* 4H-SiC, germanium atom occupying a silicon lattice site next to a fluorine atom occupying a carbon lattice site (Ge_Si–F_C), 4H polytype, charge 0, spin 1/2, on the hexagonal site of Si and the quasi-cubic site of C, about C1 symmetry, nucleus: Si with 4 C at 1.89 to 1.90 Å, 2.66 Å from the atom with the most spin: PBEsol on HSE06 geometries (remark: the isotropic part lacks core polarization) isotropic hyperfine constant a(²⁹Si) -19.6 MHz, anisotropic ²⁹Si hyperfine constant b (A∥ = a + 2b) -2.14 MHz
* diamond cubic Si, antimony on a lattice site next to platinum on a lattice site (Sb_Si–Pt_Si), charge 0, spin 1/2, about Cs symmetry, nucleus: Si with 1 Pt at 2.33 Å and 3 Si at 2.33 to 2.36 Å, 2.33 Å from the atom with the most spin: DD-PBE0 on HSE06 geometries (remark: the isotropic part lacks core polarization) isotropic hyperfine constant a(²⁹Si) -99.5 MHz, anisotropic ²⁹Si hyperfine constant b (A∥ = a + 2b) -22.9 MHz